Calculated properties

crystal; symmetry; system; functional; remark; result
beta-Si3N4; -; vacancy-germanium pair (Va_Si–Ge_Si), charge -1, spin 1/2, about C1 symmetry, nucleus: N with 3 Si at 1.73 to 1.75 Å, 2.84 Å from the atom with the most spin; hybrid DFT (HSE06); -; p-orbital spin population in the atom's PAW sphere 0.016 electrons
free-standing (112) slab of tetragonal (P42/nmc) Hf0.5Zr0.5O2 with 8 cation layers; -; indices in the a, b, c = 3.6, 3.6, 5.2 Å setting, Hf/Zr alternating plane by plane, after adsorption of 3 HF per side per 37 Å² cell; one-shot HSE06 on r²SCAN+rVV10 orbitals and geometries; "this method missed its lab check; it may have no barrier to the lower form; sensitive to the arrangement of H; only metastable; the k-mesh can miss a band edge"; ionisation potential from the bulk valence band maximum averaged over the two faces 8.57 eV
a bilayer of WSSe (S-W-Se from the bottom) on WSSe (Se-W-S from the bottom) in AbA CbC stacking; -; sites lettered from the bottom, anions in capitals; optB86b-vdW; not checked against measurements; calculated band gap 1.16 eV
non-crystalline SiO2 with 4.1 surface OH groups per square nanometer; -; "reaction O-[C8H11O2Si]* + Hf(NMe2)4 → O-Hf(NMe2)3* + [C8H11O2Si]NMe2 (Hf(NMe2)4 = tetrakis(dimethylamido)hafnium) at a full inhibitor layer of trimethoxy(phenyl)silane (bound by SiPh(OMe)3 + H* → SiC8H11O2* + CH4O; 2.1 per nm²), cell footprint 1.45 nm², gas pressure set to 10 Pa"; transition-state theory on HSE06-D3(BJ)//r²SCAN+rVV10; "not checked against measurements; one patch of a glass that a learned potential made; the slab has a lower form; with estimated vibrations"; decadic logarithm of the rate coefficient in s⁻¹ for reaction out of the adsorbed state at 250 °C -9.5
non-crystalline Al2O3 with 7.2 surface OH groups per square nanometer; -; "reaction [C4H9O3P]H* + Ru(EtCp)2 → [C4H9O3P]Ru(EtCp)* + EtCpH (Ru(EtCp)2 = bis(ethylcyclopentadienyl)ruthenium) at a full inhibitor layer of butylphosphonic acid (bound by BuPO3H2 + OH* → PC4H10O3* + H2O; 5.4 per nm²), less one molecule per cell,, cell footprint 1.11 nm², gas pressure set to 10 Pa"; transition-state theory on r²SCAN+rVV10; "not checked against measurements; one patch of a glass that a learned potential made; the reference layer relaxed to a lower form; the slab has a lower form; with estimated vibrations"; "base-10 logarithm of the per-site net rate in s⁻¹ at 150 °C, assuming no competing reactions -20.6; base-10 logarithm of the per-site net rate in s⁻¹ at 250 °C, assuming no competing reactions -17.1; base-10 logarithm of the per-site net rate in s⁻¹ at 350 °C, assuming no competing reactions -14.8"
Si2Cl6 adsorbate on chlorinated P2_1/c HfO2(-111), 2.3 terminal and 6.9 bridging Cl nm⁻²; -; not dissociated, surface concentration 0.76E14 cm-2; RPBE-D3//r²SCAN+rVV10; not checked against measurements; adsorbate binding energy E_b (more negative = stronger binding) -0.42 eV
4H-SiC(11-20) covered with H; -; neutral B atom on C's site, 1.07 nm² simulation cell; r²SCAN+rVV10; -; "Bader charge of the B atom (in the top atomic layer) -1.11 e; Bader charge of the B atom (in the second atomic layer) -2.50 e; Bader charge of the B atom (in the third atomic layer) -2.57 e; Bader charge of the B atom (in the fourth atomic layer) -2.58 e; Bader charge of the B atom (in the fifth atomic layer) -2.59 e; Bader charge of the B atom (in the top atomic layer, without that site's H) -1.95 e"
clean Si(001)-2×1, strained by −3.0% in its plane; -; reaction Pb (adatom) + Si (top layer) → Pb (top layer) + Si (adatom) (an adatom's exchange into the top layer), 2.22 nm² cell; transition-state theory on r²SCAN+rVV10; "not checked against measurements; a structure isn't fully relaxed"; "log10(k/s⁻¹) at 400 °C 2.4; log10(k/s⁻¹) at 600 °C 4.8; log10(k/s⁻¹) at 800 °C 6.3; log10(k/s⁻¹) at 1000 °C 7.4"
bare Mo(110); -; "reaction Mo(NtBu)2(NMe2)2 → Mo(NtBu)2(NMe2)* + NMe2* (Mo(NtBu)2(NMe2)2 = bis(tert-butylimido)bis(dimethylamido)molybdenum) at a full inhibitor layer of trimethoxy(propyl)silane (bound by Si(nPr)(OMe)3 → SiC5H13O2* + CH2O* + ½ H2; 2.0 per nm²), less one molecule per cell,, 1.54 nm² cell"; rev-vdW-DF2//r²SCAN+rVV10; "not checked against measurements; from a constrained structure, not a true saddle; the inhibitors move aside, over an unknown barrier; the top may be a constrained point on the way into the layer"; "E_TS relative to the separated reactants 1.26 eV; ΔE_TS, inhibited minus uninhibited surface, each at its best site 5.27 eV"
gas-phase reaction CH3NCHC(CH2)OH → CH3NCHCCH + H2O; -; -; PBE0-D3(BJ); the same calculation in ωB97M-V missed its lab check on main-group barriers; "ΔH‡_298 (single step) 342.1 kJ/mol; Eyring activation entropy at 298 K and 1 bar (single step) 11 J/(mol K)"
cubic perovskite SrTiO3; -; interstitial nickel (Ni_i); hybrid DFT (HSE06); "a lower state may be missing; a further charge may be stable; this method missed its lab check"; "upper limit of the stable charge-state range 4 e; lower end of the stable charge-state range 0.00 e"
4H-SiC; P6_3mc, No. 186; vacant silicon site (Va_Si), quasi-cubic (k) Si site, total magnetic moment 3 μB for q = -1 and 2 μB for q = -2, metastable configuration for q = -1; DD-r²SCAN; -; "(2-/-) thermodynamic transition level above the valence band edge 2.56 eV; (2-/-) thermodynamic transition level below the conduction band edge 0.94 eV"
amorphous InGaZnO4 (cooled at 270 K/ps); -; "Zn atom (bonded to 4 O; 3.90 Å from the defect) at interstitial H (charge +1; as a hydroxyl; nearest metals Ga at 2.6 Å, Zn at 2.7 Å, In at 2.7 Å, In at 3.0 Å and In at 3.0 Å)"; DFT (r2SCAN); "not checked against measurements; a learned potential made the glass; includes a lasting rearrangement of the glass; without the cell's charged background, about 0.2 eV higher per unit of positive charge; with the core hole its sign may differ"; "Zn 1s binding energy shift in the initial-state approximation, relative to the Zn mean in the pristine film -0.14 eV; initial-state Zn 1s core-level binding energy shift relative to the same atom in the defect-free structure -0.17 eV"
dissociation step *RhCl(CO) → *RhCl + *CO on the (110) facet of RhAl terminated by both Al and Rh; -; -; optB88-vdW//rev-vdW-DF2; the same calculation in rev-vdW-DF2 missed its lab check; E_a from the adsorbed reactant 0.89 eV
hcp Ru(0001) / Rh2Si-terminated MnP-type RhSi(101) junction; -; bottom-up, matched 12:3 in-plane cells, ≤ 2.1% lattice strain, aligned close-packed directions; DFT (r2SCAN); an idealized interface; "interplanar distance across the Ru/RhSi interface (Ru lower, RhSi upper) 2.44 Å; d_min(Ru–Si) across the lower Ru/upper RhSi interface 2.33 Å; d_min(Ru–Rh) across the lower Ru/upper RhSi interface 2.66 Å"
the gas-phase ion-pair formation e⁻ + BOI → BO⁻ + I⁺ + e⁻; -; -; ωB97M-V//ωB97X-D3(BJ); not checked against measurements; thermochemical threshold E_th(0 K) 11.29 eV
O2 molecule at an interstitial site in amorphous InGaZnO with an In:Ga:Zn ratio of 4:1:1; -; cavity-adjacent position occupied in the 0 charge state by spin-triplet O2, with a 2.48 Å In–O bond and the second O uncoordinated by metal; HISS; "a learned potential made the glass; not checked against measurements, and a related check on crystals missed; one site in one model; includes a lasting rearrangement of the glass"; "(2-/0) thermodynamic transition level below the conduction band edge 0.93 eV; (-/0) thermodynamic transition level below the conduction band edge 1.12 eV; (2-/-) thermodynamic transition level below the conduction band edge 0.74 eV"
amorphous In-Ga-Zn-O (In:Ga:Zn = 4:2:3); -; "O atom (bonded to 3 In and 1 Zn; 3.55 Å from the defect) at an O vacancy holding two H (charge +2; as one H on metal and a hydroxyl; the missing O was bonded to 2 In and 2 Ga; nearest metals Ga at 1.8 Å, Ga at 2.2 Å, In at 2.4 Å, In at 2.5 Å and Zn at 3.5 Å)"; DFT (r2SCAN); "not checked against measurements; a learned potential made the glass; without the cell's charged background, about 0.2 eV higher per unit of positive charge; with the core hole its sign may differ"; "O 1s binding energy shift in the initial-state approximation, relative to the O mean in the pristine film -0.19 eV; initial-state O 1s core-level binding energy shift relative to the same atom in the defect-free structure 0.30 eV"
clean Si0.25Ge0.75(001)-2×1; -; band of the symmetric Si-H stretch of SiH2 bonded to two Si (one mode per cell) at the reacting site after the step Si2H6(g) → Si2H5* + H* (at the two atoms of one dimer (bare Si and bare Si)), slab model with a cell area of 2.5 nm²; r²SCAN+rVV10; "not checked against measurements; this method's intensities are noisy on Si and Ge, and weak ones by twofold or more; the product may have lower forms"; surface-normal component of the infrared intensity per cell 23 km/mol
NiSi2; Fm-3m, No. 225; interstitial fluorine (F_i); RPBE + defect scattering theory; "not checked against measurements; the real crystal may never be dilute in its defects; may not be converged with the cell's size"; specific residual resistivity (dilute limit) 1.03 μΩ cm per at.%
Al substituting for Ni at the coincidence interface of NiAl(110) with bcc Ta(110); -; substituting on the most compressed Ni site, one antisite atom per 0.70 nm², matched at 2:3 surface cells, rotated by 0°, Ta strained by 0.1% and 0.1%; DFT (r2SCAN); "not checked against measurements; an idealized interface, with no sites tried inside the Ta"; segregation energy relative to a substitutional site in bulk NiAl (negative = favorable segregation) 0.05 eV
P in place of one Si atom in the top plane of the Si-terminated hexagonal MoSi2(10-11) surface; -; -; rev-vdW-DF2; this method missed its lab check on pure metals; "energy change on replacing one silicon atom with phosphorus drawn from gaseous PH3 less 3/2 H2, the removed atom going to solid silicon -1.00 eV; E_seg (vs. equivalent site 4.5 Å deep, negative when this site is preferred) -0.92 eV"
HO2⁻ oxidation of the germanium–hydrogen bond of GeH(GeH3)2-H, a cluster representing germanium, in aqueous medium; -; one-step oxidation, [etchant] = 1 M, 6 extra explicit H2O; PBE0-D3(BJ)/SMD//B3LYP-D4; "this method missed its lab check; ωB97M-V's barriers for Ge and SiGe are far above those from measured etch rates"; "maximum Gibbs energy rise from the reactants or any minimum to a later transition state at 25 °C 108.4 kJ/mol; log10 of the reaction rate per bond in 1/s from the Eyring equation at 25 °C with 1 M etchant -6.2"
Cu; Fm-3m, No. 225; strained along the (100) plane normal, no lateral cell relaxation; DFT (PBEsol); -; "Cauchy stress at 1.2% tensile strain 2.42 GPa; Cauchy stress at 3% tensile strain 5.78 GPa; Cauchy stress at 6% tensile strain 10.7 GPa; Cauchy stress at 9% tensile strain 14.9 GPa; Cauchy stress at 12% tensile strain 18.4 GPa; Cauchy stress at 15% tensile strain 21.2 GPa"